Computed values

Na3NpI7 (Cm) was studied in r²SCAN+rVV10, where its out-of-plane distance between a layer's outermost nuclei equals 3.59 Å.

UOBr2 (Cm) was studied in r²SCAN+rVV10, where its out-of-plane distance between a layer's outermost nuclei equals 4.16 Å and its monolayer strain on release from the crystal equals 0.0 %.